Computed values

Crystal, Symmetry, Theory, Remark, "E_mix (ref. Rb2InBiCl6 and Rb2InBiBr6, both R3) [meV per atom]"
Rb2InBiBr4Cl2, P1, r2SCAN+D4, doubtful: it includes the strain energy of another functional's geometry, 0.404